Simulation summary

With optB88-vdW//rev-vdW-DF2, we obtain for the dissociation CH₃CH₂OH* → CH₃CHOH* + H* on the Mo(110) surface precovered with 1.1 toluene molecules per nm² (1.75 nm² cell) (remark: not checked against measurements) a surface reaction energy ΔE, each adsorbate in its own cell of -0.41 eV.
With RPBE//r²SCAN+rVV10, we obtain for the ligand transfer F* + Zn(C2H5)2 → C2H5* + ZnF(C2H5), which hands C2H5 to a top Al atom (originally bonded to 5 F) on alpha-AlF₃ (011̄2), 5-fold coordinated site (1.92 nm² cell) (remark: not checked against measurements; the product has a lower form) a reaction energy from the separated reactants to the separated products of 1.85 eV and an E_des(product) of 0.78 eV.
With rev-vdW-DF2, we obtain for the reaction N2H4* → 2 NH2* on Ru(0001) precovered with 2.0 tmm per nm² (1.02 nm² cell, tmm: trimethylenemethane) (remark: not checked against measurements) a surface reaction energy ΔE, each adsorbate in its own cell of -1.83 eV.
Calculations on the reaction Ti(CH3C(CH3)O)* → Ti* + CH3C(CH3)O* on Si/Ti-terminated C54-TiSi2(131) (axes a < b < c) with RPBE//rev-vdW-DF2 (remark: this method puts whole depositions too far uphill) yield a surface reaction energy ΔE, each adsorbate in its own cell of 0.94 eV.
Calculations on the etch step XeF2(g) → F (on 1 Si) + XeF (on 1 Ge) (XeF2 breaking its Xe-F bond) on bare Si₀.₅Ge₀.₅(100) surface, buckled-dimer p(2×2) phase (1.22 nm² cell) with r²SCAN+rVV10 (remark: not checked against measurements; one random arrangement of the alloy) yield a ΔE (separated reactants → product) of -4.16 eV.
With rev-vdW-DF2, we obtain for the decomposition of adsorbed Ir(cyclo[CCHCHCHCH])(1,5-cyclooctadiene) to adsorbed Ir(1,5-cyclooctadiene) and adsorbed cyclo[CCHCHCHCH] on the (100) surface of iridium (cod: 1,5-cyclooctadiene) (remark: this method puts whole depositions too far uphill; an adsorbate's ring lies on the surface, and has nearly left its metal) a surface reaction energy ΔE, each adsorbate in its own cell of 0.29 eV.
Calculations on the reaction C2H4* → 2 CH2* on Al-terminated D023-ZrAl3(110) with RPBE//rev-vdW-DF2 (remark: not checked against measurements) yield a surface reaction energy ΔE, each adsorbate in its own cell of -0.53 eV.
With RPBE//rev-vdW-DF2, we obtain for the elementary step HCOOH* ⟶ COOH* + H* on a Rh(211) surface precovered with hexafluoroacetylacetonate at 1.7 nm⁻² (1.78 nm² cell, hfac: hexafluoroacetylacetonate) (remark: not checked against measurements; the layer has a lower arrangement that the search missed; the search may have missed a lower arrangement of the layer) a surface reaction energy ΔE, each adsorbate in its own cell of -0.62 eV.
Calculations on the reaction NH2* → NH* + H* on Al-terminated NiAl(100) with rev-vdW-DF2 (remark: not checked against measurements) yield a surface reaction energy ΔE, each adsorbate in its own cell of 0.34 eV.
Calculations on Si₂H₆* dissociation into SiH₃SiH₂* and H* on the Si-terminated (112) surface of tetragonal WSi₂ with 8.0 preadsorbed Cl atoms per nm² (1.24 nm² cell) with rev-vdW-DF2 (remark: not checked against measurements; the surface itself rearranges; the layer rearranges into a lower form than its reference; the layer rearranges into a higher form than its reference, and a lower one may exist; the layer has a lower arrangement that the search missed; may include a further rebuilding of the surface) yield a surface reaction energy ΔE, each adsorbate in its own cell of 0.48 eV.
With r²SCAN+rVV10, we obtain for the reaction CH3* + H* → CH4(g) (recombinative desorption) at two bonded surface atoms (In-CH3 and N-H) on otherwise clean InN(11-20) (1.40 nm² cell) (remark: not checked against measurements; the surface rearranged as it relaxed) a ΔE to the non-interacting products (reaction energy) of 1.05 eV, a pre-desorption reaction energy (to adsorbed products) of 0.75 eV and an energy required to desorb the gaseous product of 0.30 eV.
Calculations on the dissociation of adsorbed Si₂H₆ into adsorbed SiH₃SiH₂ and H on the I-covered, Si-terminated NbSi₂(101̄2) surface (5.2 I nm⁻²) (1.53 nm² cell) with r²SCAN+rVV10//rev-vdW-DF2 (remark: not checked against measurements; the surface itself rearranges; an adsorbed state may be short-lived; the layer rearranges into a higher form than its reference, and a lower one may exist) yield a surface reaction energy ΔE, each adsorbate in its own cell of -0.69 eV.
Calculations on Al(C₂H₅)₃* + CuCl* → Al(C₂H₅)₃Cl* + Cu* over the Al/Cu-terminated (101) face of theta-CuAl₂ with optB88-vdW//rev-vdW-DF2 (remark: this method puts whole depositions too far uphill) yield a surface reaction energy ΔE, each adsorbate in its own cell of 0.09 eV.
With r²SCAN+rVV10, we obtain for the reaction H* + H* → H2(g) (recombinative desorption) at a threefold atom at the trench's edge and the dimer atom that it bears (In-H and As-H) on otherwise clean (001) surface of InAs in the β2(2×4) structure (2.96 nm² cell) (remark: not checked against measurements) a ΔE to the non-interacting products (reaction energy) of 0.04 eV, a pre-desorption reaction energy (to adsorbed products) of -0.03 eV and an energy required to desorb the gaseous product of 0.07 eV.
Calculations on the etch step F(g) → F (on its neighbour Si), with the surface's Si-Si parted (the first reaction of F• near the Si-Si back bond of (*Ge)(*Si)SiF2; once the site has reacted with 1 F2; Ge in place of one of the site's Si neighbours) on dimer-reconstructed Si(100)-(2×1) surface with each dimer atom capped by one F (1.18 nm² cell) with r²SCAN+rVV10 (remark: not checked against measurements) yield a ΔE_rxn (separated reactants → product) of -3.17 eV.
Calculations on the reaction Hf(cyclo[CCHCHCHCH])(NH)Cl* → Hf(cyclo[CCHCHCHCH])Cl* + NH* on Hf/N-terminated HfN(100) with r²SCAN+rVV10//rev-vdW-DF2 (remark: this method puts whole depositions too far uphill) yield a surface reaction energy ΔE, each adsorbate in its own cell of 1.64 eV.
Calculations on the reaction Ge2H6(g) → GeH3* + GeH3* (dissociative adsorption) at the two atoms of one dimer (bare Si and bare Si) on H-precovered Si₀.₇₅Ge₀.₂₅(001)-(2×1), reaction site excepted (2.41 nm² cell) with HSE06-D3(BJ)//r²SCAN+rVV10 with a ωB97M-V cluster correction (remark: not checked against measurements; one random arrangement of the alloy; other bonds change too; the product isn't quite the equation's) yield a reaction energy ΔE, separated reactants → product of -1.41 eV.
Calculations on the reaction NH3* + Cl* → NH2* + HCl* on Si/Ti-terminated Ti5Si3(0001) with RPBE//rev-vdW-DF2 (remark: not checked against measurements; the program warned about an electronic state) yield a surface reaction energy ΔE, each adsorbate in its own cell of 2.03 eV.
With r²SCAN+rVV10, we obtain for the reaction O-GaEt2* + O3 → O-GaEt(OOOEt)* (oxidant's insertion; following O-H* + GaEt3 → O-GaEt2* + C2H6; the grafted Ga is bonded to one O and one OH of the surface) on alpha-cristobalite SiO₂ (101) surface, single silanol coverage 4.9 /nm² (1.63 nm² cell) (remark: not checked against measurements) a reaction energy ΔE, separated reactants → product of -3.28 eV and a reaction energy ΔE, separated reactants → product, at the most favorable site found of -3.45 eV.
With rev-vdW-DF2, we obtain for the surface step MoI₄* + SiCl₃* → MoI₃* + SiCl₃I* at MoSi₂(110) in its tetragonal phase with mixed Mo/Si termination (remark: this method puts whole depositions too far uphill) a surface reaction energy ΔE, each adsorbate in its own cell of 0.77 eV.
Calculations on AlClI₂(ads) → AlClI(ads) + I(ads) on Al-terminated Ni₂Al₃(101̄1) with RPBE//rev-vdW-DF2 (remark: this method puts whole depositions too far uphill) yield a surface reaction energy ΔE, each adsorbate in its own cell of -0.21 eV.
Calculations on the reaction Ga(CH3)3(g) + NH2* → NH(Ga(CH3)2)* + CH4(g) (exchange with a surface group; the two bonds swap partners) at a surface Al atom on otherwise clean AlN(10-10) (a neighbouring N bears H, 1.23 nm² cell) with ωB97M-V//r²SCAN+rVV10 (remark: not checked against measurements; other bonds change too; the reference surface relaxed to a lower form; the surface rearranged as it relaxed) yield a reaction energy from separated reactants to separated products of -1.67 eV and an energy of reaction from isolated reactants to adsorbed products, before any product desorbs of -1.34 eV.
With optB88-vdW//rev-vdW-DF2, we obtain for AlHCl₂(ads) → AlHCl(ads) + Cl(ads) on Al/Cu-terminated η2-CuAl(001) in the b < c < a axis setting (remark: this method puts whole depositions too far uphill) a surface reaction energy ΔE, each adsorbate in its own cell of 0.04 eV.
Calculations on Al(C5H5)Cl2* → Al(C5H5)Cl* + Cl* over Al/Ru-terminated RuAl(110) with r²SCAN+rVV10//rev-vdW-DF2 (remark: this method puts whole depositions too far uphill; an adsorbate's ring lies on the surface, and has nearly left its metal; the slab's lower magnetic state isn't used) yield a surface reaction energy ΔE, each adsorbate in its own cell of 0.37 eV.